Ca-doped, O-deficient tetragonal ZrO2 (P42/nmc) with Ca on 3.12% of cation sites and compensating vacancies on 1.56% of O sites, epitaxial constraint: polar phase (111), biaxial strain -3%, orientation of lowest energy for this phase, 1 SQS, Zr31CaO63
functional: r²SCAN+rVV10
remark: this method missed its lab check; the tetragonal cell is distorted, and is tetragonal only on average
mean static dielectric constant at fixed strain: 31.4
strain-clamped static relative permittivity normal to the film, c axis at about 55° to the normal: 35.0
lowest principal clamped static permittivity ε^S: 17.4
intermediate principal static dielectric constant at constant strain: 35.0
largest principal static ε_r at constant strain: 41.8

polar orthorhombic (Pca21) HfO2 with Ti on 25% of the cation sites, stress-free, one quasi-random Hf24Ti8O64 cell
functional: PBEsol
mean static dielectric constant at fixed strain: 31.7
low-frequency dielectric constant along [100], the long axis, at constant strain: 27.1
ε_22^S (static): 36.6
clamped static relative permittivity along the polar axis c: 31.3

8-formula-unit anatase TiO2 cell containing 1 B_Ti and 1 F_O, energetically most favorable arrangement found, stress-free cell (P1), referred to ideal anatase axes with a ≤ b, mechanically clamped single-domain response at 0 K
functional: LDA
remark: the same calculation in r2SCAN+rVV10 missed its lab check; the cell is polar, so this may be a frozen ferroelectric's response
average static permittivity ⟨ε_s⟩: 33.6
static dielectric constant along a: 42.9
total (electronic + ionic) dielectric constant along b: 33.9
ε_c(0): 24.0

P21/c-phase HfO2 with 12.5% of cation sites La, 6.25% of cation sites Ti and 3.12% of O sites vacant to compensate charge, zero pressure, one Hf26La4Ti2O62 SQS
functional: r2SCAN
mean static dielectric constant at fixed strain: 21.1
lowest principal clamped static permittivity ε^S: 17.2
intermediate principal static dielectric constant at constant strain: 22.6
largest principal static ε_r at constant strain: 23.7

coherent rutile TiO2/GeO2 multilayer with periodic (110) stacking, 3 and 1 cation planes in turn, stress-free, space group Pmmm, the ideal rutile cell's axes a ≤ b, single domain at 0 K and fixed strain
functional: LDA
remark: the same calculation in r2SCAN+rVV10 missed its lab check; undoped rutile TiO2 comes out much too soft
average static permittivity ⟨ε_s⟩: 113
out-of-plane static dielectric constant: 47.1
static dielectric constant along a: 68.0
total (electronic + ionic) dielectric constant along b: 68.0
ε_c(0): 203

polar orthorhombic (Pca21) HfO2 with Zr on 75% of the cation sites, stress-free, one quasi-random Zr24Hf8O64 cell
functional: LDA
mean static dielectric constant at fixed strain: 23.6
low-frequency dielectric constant along [100], the long axis, at constant strain: 20.7
ε_22^S (static): 26.0
clamped static relative permittivity along the polar axis c: 24.2

monoclinic (P21/c) Hf0.5Zr0.5O2 with Ti on 6.25% of the cation sites, clamped to the polar phase's (111) plane at -1% biaxial strain, in its own lowest orientation, one quasi-random Hf15Zr15Ti2O64 cell
functional: r2SCAN
remark: not checked against measurements; the monoclinic phase is strongly distorted
mean static dielectric constant at fixed strain: 24.0
strain-clamped static permittivity along the film normal, long axis at ~55° and twofold axis at ~55° to the normal, normal within its acute angle: 21.6
mean optical dielectric constant: 4.78
lowest principal clamped static permittivity ε^S: 16.6
intermediate principal static dielectric constant at constant strain: 23.8
largest principal static ε_r at constant strain: 31.5

ZrO2 (Pca2₁), (001)-oriented film, +2% biaxial strain
functional: r²SCAN+rVV10
remark: not checked against measurements
mean static dielectric constant at fixed strain: 27.5
low-frequency dielectric constant along the growth direction at constant strain: 28.6
mean optical dielectric constant: 5.06
low-frequency dielectric constant along [100], the long axis, at constant strain: 22.4
ε_22^S (static): 31.4
clamped static relative permittivity along the polar axis c: 28.6

monoclinic (P21/c) Hf0.5Zr0.5O2 with La on 6.25% of the cation sites, Ce on 3.12% of the cation sites and compensating vacancies on 1.56% of the O sites, stress-free, one quasi-random Zr15Hf14La2CeO63 cell
functional: r2SCAN
mean static dielectric constant at fixed strain: 20.7
lowest principal clamped static permittivity ε^S: 17.4
intermediate principal static dielectric constant at constant strain: 21.6
largest principal static ε_r at constant strain: 22.9

P21/c monoclinic phase of ZrO2 with Si dopants occupying 12.5% of cation sites, zero pressure, one Zr28Si4O64 SQS
functional: r²SCAN+rVV10
remark: the monoclinic phase is strongly distorted; a more distorted form of the stress-free monoclinic phase is lower
mean static dielectric constant at fixed strain: 21.7
lowest principal clamped static permittivity ε^S: 17.8
intermediate principal static dielectric constant at constant strain: 22.2
largest principal static ε_r at constant strain: 25.1

ZrO2:(La,Ta) in the polar Pca2₁ phase, on 12.5% and 12.5% of cation sites respectively, zero pressure, one Zr24La4Ta4O64 SQS
functional: r²SCAN+rVV10
remark: the polar phase is strongly distorted
mean static dielectric constant at fixed strain: 37.9
low-frequency dielectric constant along [100], the long axis, at constant strain: 23.0
ε_22^S (static): 36.8
clamped static relative permittivity along the polar axis c: 54.1

In/Nb co-doped tetragonal Hf0.5Zr0.5O2 (P42/nmc) with 12.5% In and 12.5% Nb on the cation sites, zero pressure, one Hf12Zr12In4Nb4O64 SQS
functional: PBEsol
remark: the same calculation in r2SCAN+rVV10 missed its lab check; the tetragonal cell is distorted, and is tetragonal only on average; the cell is held, and may deform if free; linear only in small fields; functionals disagree widely
mean static dielectric constant at fixed strain: 75.1
lowest principal clamped static permittivity ε^S: 19.7
intermediate principal static dielectric constant at constant strain: 78.7
largest principal static ε_r at constant strain: 126.9

Y-doped, O-deficient tetragonal ZrO2 (P42/nmc) with Y on 12.5% of cation sites and compensating vacancies on 3.12% of O sites, epitaxial constraint: polar phase (111), biaxial strain -2%, orientation of lowest energy for this phase, 1 SQS, Zr28Y4O62
functional: r²SCAN+rVV10
remark: this method missed its lab check
mean static dielectric constant at fixed strain: 34.6
strain-clamped static relative permittivity normal to the film, c axis at about 55° to the normal: 37.0
lowest principal clamped static permittivity ε^S: 26.7
intermediate principal static dielectric constant at constant strain: 36.2
largest principal static ε_r at constant strain: 41.0

vacancy-compensated La-doped Pca2₁ Hf0.5Zr0.5O2, La on 6.25% of cation sites and vacancies on 1.56% of O sites, (111) thin film under 0% biaxial strain, one quasirandom Hf15Zr15La2O63 supercell
functional: LDA
remark: not checked against measurements
mean static dielectric constant at fixed strain: 23.7
low-frequency dielectric constant along the growth direction at constant strain: 23.8
mean optical dielectric constant: 5.29
low-frequency dielectric constant along [100], the long axis, at constant strain: 20.9
ε_22^S (static): 25.2
clamped static relative permittivity along the polar axis c: 25.1

perovskite SrTiO3, (001) film at -1% biaxial strain, space group I4cm, pseudocubic axes a ≤ b, single domain at 0 K and fixed strain
functional: PBEsol
remark: the same calculation in r2SCAN+rVV10 missed its lab check; functionals disagree over twofold along one direction; functionals disagree on how polar it is; the cell is polar, so this may be a frozen ferroelectric's response; omits the quantum motion that keeps real SrTiO3 non-polar
average static permittivity ⟨ε_s⟩: 296
static dielectric constant perpendicular to the film: 98.2
static dielectric constant along a: 390
total (electronic + ionic) dielectric constant along b: 401
ε_c(0): 98.2

6.25 cat.% Mo-doped tetragonal HfO2 (P42/nmc) with compensating vacancies on 3.12% of cation sites, zero pressure, one Hf29Mo2O64 SQS
functional: PBEsol
remark: the same calculation in r2SCAN+rVV10 missed its lab check; the tetragonal cell is distorted, and is tetragonal only on average
mean static dielectric constant at fixed strain: 38.1
lowest principal clamped static permittivity ε^S: 21.5
intermediate principal static dielectric constant at constant strain: 41.4
largest principal static ε_r at constant strain: 51.4

m-phase Hf0.5Zr0.5O2 (P21/c) containing aluminum at 3.12% and tantalum at 3.12% of all cations, zero pressure, one Hf15Zr15AlTaO64 SQS
functional: PBEsol
mean static dielectric constant at fixed strain: 19.7
lowest principal clamped static permittivity ε^S: 16.2
intermediate principal static dielectric constant at constant strain: 20.4
largest principal static ε_r at constant strain: 22.4

anatase TiO2 with 3 Sc_Ti + 1 Sc_i per 12 f.u., energetically most favorable arrangement found, stress-free cell (P1), referred to ideal anatase axes with a ≤ b, mechanically clamped single-domain response at 0 K
functional: LDA
remark: the same calculation in r2SCAN+rVV10 missed its lab check; a very soft mode makes the permittivity uncertain along one axis; functionals disagree over twofold along one direction; the cell is polar, so this may be a frozen ferroelectric's response
average static permittivity ⟨ε_s⟩: 109
static dielectric constant along a: 40.1
total (electronic + ionic) dielectric constant along b: 267
ε_c(0): 19.7

rutile-structured TiO2 with In-for-Ti and Cl-for-O substitutions (2 and 2, respectively, per 8-f.u. supercell), lowest arrangement found, stress-free, space group Imma, the ideal rutile cell's axes a ≤ b, single domain at 0 K and fixed strain
functional: PBEsol
remark: the same calculation in r2SCAN+rVV10 missed its lab check; undoped rutile TiO2 comes out much too soft
average static permittivity ⟨ε_s⟩: 153
static dielectric constant along a: 212
total (electronic + ionic) dielectric constant along b: 212
ε_c(0): 36.2

vacancy-compensated Pb-doped Pca2₁ HfO2, Pb on 9.38% of cation sites and vacancies on 4.69% of O sites, zero pressure, one Hf29Pb3O61 SQS
functional: r2SCAN
mean static dielectric constant at fixed strain: 23.9
low-frequency dielectric constant along [100], the long axis, at constant strain: 21.4
ε_22^S (static): 23.5
clamped static relative permittivity along the polar axis c: 26.7

orthorhombic (oIII, Pca2_1) HfO2 with 3.12% of its oxygen sites left vacant without charge compensation, (001)-oriented film, -2% biaxial strain, Hf32O62 supercell
functional: PBEsol
remark: not checked against measurements
mean static dielectric constant at fixed strain: 21.2
low-frequency dielectric constant along the growth direction at constant strain: 21.7
mean optical dielectric constant: 5.54
low-frequency dielectric constant along [100], the long axis, at constant strain: 19.0
ε_22^S (static): 22.8
clamped static relative permittivity along the polar axis c: 21.7

m-phase ZrO2 (P21/c) containing aluminum at 9.38% and vanadium at 9.38% of all cations, zero pressure, one Zr26Al3V3O64 SQS
functional: PBEsol
mean static dielectric constant at fixed strain: 22.2
lowest principal clamped static permittivity ε^S: 17.6
intermediate principal static dielectric constant at constant strain: 23.6
largest principal static ε_r at constant strain: 25.6

polar orthorhombic (Pca21) Hf0.5Zr0.5O2 with Ge on 6.25% of the cation sites and uncompensated vacancies on 1.56% of the O sites, stress-free, one quasi-random Hf15Zr15Ge2O63 cell
functional: PBEsol
remark: not checked against measurements
mean static dielectric constant at fixed strain: 26.0
mean optical dielectric constant: 5.36
low-frequency dielectric constant along [100], the long axis, at constant strain: 24.1
ε_22^S (static): 27.2
clamped static relative permittivity along the polar axis c: 26.6

Ba/Ta co-doped tetragonal ZrO2 (P42/nmc) with 3.12% Ba and 6.25% Ta on the cation sites, zero pressure, one Zr29Ta2BaO64 SQS
functional: r²SCAN+rVV10
remark: this method missed its lab check
mean static dielectric constant at fixed strain: 48.8
lowest principal clamped static permittivity ε^S: 21.5
intermediate principal static dielectric constant at constant strain: 56.8
largest principal static ε_r at constant strain: 68.2